| Crystal | System | Theory | Remark | Outward kinetic energy left to the Br3Si once it has escaped (estimated after a recoil of 3.014 eV) [eV] | Outward kinetic energy left to the Br3Si once it has escaped (estimated after a recoil of 3.425 eV) [eV] | Outward kinetic energy left to the Br3Si once it has escaped (estimated after a recoil of 4.422 eV) [eV] | Outward kinetic energy left to the Br3Si once it has escaped (estimated after a recoil of 5.269 eV) [eV] |
|---|---|---|---|---|---|---|---|
| (100) silicon substrate, originally bare with buckled dimers in a p(2×2) pattern, that has taken up 10.2 × 10¹⁴ Br atoms cm⁻² | recoil ejection of Br from the surface, Br knocked outward at 0° to the surface normal, no atom higher, 1 Br-Si bond to the substrate, 1.18 nm² supercell at 0 K | r2SCAN molecular dynamics | not checked against measurements | 0.06 | 0.53 | 0.96 | 1.20 |